rVV10 predicts that SnGeO2 (P4/nmm, #129) has a calculated minimum vertical band gap of 1.975 eV.